{"formula": "MgCu8In3", "sg": "P3m1", "xc": "DFT (PBEsol)", "density of states within about 0.4 eV of the Fermi level [states/eV per atom]": 0.267}
{"formula": "Al2GaCr", "sg": "I4/mmm", "case": "neutral Cr_Ga defect, 32-atom host supercell", "xc": "DFT (r2SCAN)", "density of states within about 0.4 eV of the Fermi level [states/eV per atom]": 0.334, "spin polarisation near the Fermi level [%]": 10.22, "net spin moment of the cell [μB]": 3.394, "largest spin moment on one atom [μB]": 3.284}
{"formula": "In", "sg": "P6_3/m", "xc": "hybrid DFT (HSE06)", "density of states within about 0.4 eV of the Fermi level [states/eV per atom]": 0.419}
{"formula": "B2 RuAl", "sg": "Pm-3m", "case": "Co substituting for Ru, 1 in 16", "xc": "hybrid DFT (HSE06)", "density of states within about 0.4 eV of the Fermi level [states/eV per atom]": 0.532}